Computed values

## α-aluminium oxide (#167), O_i–O_i pair, charge -1, spin 1/2, about C1 symmetry, nucleus: Al with 7 O at 1.89 to 2.17 Å, 1.91 Å from the atom with the most spin
r2SCAN on HSE06 geometries results
remark: this charge is never the stable one; the isotropic part lacks core polarization
isotropic hyperfine parameter a for ²⁷Al: -33.3 MHz
²⁷Al anisotropic hyperfine constant b (A∥ = a + 2b): 0.79 MHz